First-principles data

| Compound | System | Theory | Remark | Result |
|---|---|---|---|---|
| H-Si(111) surface | reaction SiHCl3(g) + H* → SiHCl2* + HCl(g) (exchange with a surface group; the two bonds swap partners) at a surface Si atom, lateral cell size 1.15 nm² | r2SCAN+rVV10 | - | Si-Si distance at the transition state (a bond that the reaction forms) 2.60 Å; Cl-H distance at the transition state (a bond that the reaction forms) 1.75 Å; Si-Cl distance at the transition state (a bond that the reaction breaks) 2.66 Å; Si-H distance at the transition state (a bond that the reaction breaks) 1.78 Å; lower bound on the transition state's imaginary frequency 701 cm-1 |
| otherwise H-covered 4H-SiC(000-1) with bilayer steps | reaction SiH3CH3(g) → SiH2CH3* + H* (dissociative adsorption) at two neighbouring atoms of a step's edge (bare Si and bare Si), 2.62 nm² cell | r2SCAN+rVV10 | its electronic state is in doubt | Si-Si distance at the transition state (a bond that the reaction forms) 3.18 Å; H-Si distance at the transition state (a bond that the reaction forms) 2.32 Å; Si-H distance at the transition state (a bond that the reaction breaks) 1.54 Å; lower bound on the transition state's imaginary frequency 138 cm-1 |